First-principles data

According to optB88-vdW//rev-vdW-DF2, the reaction SiHCl3* → SiCl3* + H* on Co/Si-terminated CoSi2(110) (remark: the same calculation in rev-vdW-DF2 missed its lab check; it probably has a faster way to split; no saddle was found on the path; the top lies below the separated reactants or products) has an energy barrier of the proposed pathway from the adsorbed reactant of -0.05 eV and an energy of the highest point on the proposed path relative to the gas-phase reactant of -0.58 eV.

According to optB88-vdW//rev-vdW-DF2, AlH(CH3)(ads) → Al(CH3)(ads) + H(ads) on Al3Sc(111) with mixed Al/Sc termination (remark: the same calculation in rev-vdW-DF2 missed its lab check; no saddle was found on the path) has an energy barrier of the proposed pathway from the adsorbed reactant of 0.42 eV.

At the optB88-vdW//rev-vdW-DF2 level, the reaction Mo((CH3)3CN)(N(CH3)2)* → Mo((CH3)3CN)* + N(CH3)2* on Si-terminated hexagonal MoSi2(10-11) (remark: the same calculation in rev-vdW-DF2 missed its lab check; the surface itself rearranges; no saddle, and the path may rise further) shows an energy barrier of the proposed pathway from the adsorbed reactant of 0.51 eV.

According to RPBE//rev-vdW-DF2, SiH3F(ads) → SiH2F(ads) + H(ads) on NiSi(111) with mixed Ni/Si termination (remark: no saddle was found on the path; the reactant is unbound in this method, so this means little) has an energy barrier of the proposed pathway from the adsorbed reactant of 0.21 eV.

According to rev-vdW-DF2, MoN(CO)3* dissociation to MoN(CO)2* + CO* on β-Mo2N(001) (Mo/N termination) (remark: this method missed its lab check; no saddle, and the path may rise further) has an energy barrier of the proposed pathway from the adsorbed reactant of 0.39 eV.

At the r2SCAN+rVV10//rev-vdW-DF2 level, the dissociation step *Al(CH3)3 → *Al(CH3)2 + *CH3 on the (110) facet of IrAl terminated by both Al and Ir (remark: the same calculation in rev-vdW-DF2 missed its lab check; a bond is so stretched that an adsorbate may be little more than its pieces; the path may not begin at the reactant's pose; no saddle was found on the path) shows an energy barrier of the proposed pathway from the adsorbed reactant of 0.00 eV.

At the rev-vdW-DF2 level, SiH4(a) → SiH3(a) + H(a) on the Ru(10-11) facet (remark: this method missed its lab check; a stray imaginary mode, so a lower structure may lie near; it probably has a faster way to split; no saddle was found on the path; further bonds break past the saddle) shows an energy barrier of the proposed pathway from the adsorbed reactant of 0.00 eV and an energy of the highest point on the proposed path relative to the gas-phase reactant of -2.22 eV.

According to RPBE//rev-vdW-DF2, the reaction NbH3* → NbH2* + H* on Si-terminated NbSi2(10-12) (remark: the surface itself rearranges; no saddle, and the path may rise further) has an energy barrier of the proposed pathway from the adsorbed reactant of 0.08 eV.

According to RPBE//rev-vdW-DF2, the dissociation step *Co(CO)2 → *Co(CO) + *CO on the (100) facet of CoSi terminated by both Co and Si (remark: no saddle was found on the path) has an energy barrier of the proposed pathway from the adsorbed reactant of 0.32 eV.

At the optB88-vdW//rev-vdW-DF2 level, transfer of the cyclic CCHCHCHCH ligand from adsorbed Mo(cyclo[CCHCHCHCH])(CO)2(NO) to the Mo(111) surface, giving Mo(CO)2(NO)* and cyclo[CCHCHCHCH]* (remark: the same calculation in rev-vdW-DF2 missed its lab check; the barrier may be far too high, as the path may not begin at the reactant's lowest pose; no saddle was found on the path) shows an energy barrier of the proposed pathway from the adsorbed reactant of 0.42 eV.

At the rev-vdW-DF2 level, SiH3(a) → SiH2(a) + H(a) on the Ir(111) facet (remark: this method missed its lab check; no saddle was found on the path) shows an energy barrier of the proposed pathway from the adsorbed reactant of 0.00 eV.

At the RPBE//rev-vdW-DF2 level, the cyclo[CH(SiCl2)CHCHCHCH](a) → Cp(a) + SiCl2(a) step on a TaSi2(10-12) slab with Si termination (remark: no saddle was found on the path) shows an energy barrier of the proposed pathway from the adsorbed reactant of 0.68 eV.